Computed values

With HSE06@PBE, we obtain for In2AlSb3 (I-4m2, no. 119) a calculated Eg^dir of 0.870 eV.
With LDA, we obtain for MoVS2Se2 (P-6m2, no. 187) a DOS within ~0.4 eV of EF of 0.469 states/eV per atom, a spin polarisation near the Fermi level of -4.16 % and a maximum local spin moment of 0.140 μ_B.
Calculations on the (11-20) surface of CdZnTe2 (R3m) (9.0 Å film) with PBE+D3(BJ) yield an electron affinity of 3.45 eV.
Calculations on the (010) surface of Zn3S2Se (Imm2) (11.6 Å film) with HSE06@PBE yield an electron affinity of 3.41 eV.
Calculations on VRuSi(110) (F-43m, no. 216) (4.0 Å slab) with GGA-PBEsol yield a work function of 4.37 eV.
With optB86b-vdW, we obtain for B2 PdIn(110) (11.5 Å slab) a work function of 4.69 eV.
With LDA, we obtain for neutral Ga_Se in ordered GaTe0.5Se0.5 (P-6m2, no. 187) (pure-element reservoirs, 32-atom supercell) (remark: doubtful: it includes the strain energy of another functional's geometry) a formation energy of 2.36 eV.
With r2SCAN+rVV10, we obtain for ZrAl (P4/mmm, no. 123) (remark: doubtful: it includes the strain energy of another functional's geometry) a ΔE_mix vs. Fm-3m Zr and Fm-3m Al of -514.6 meV/atom.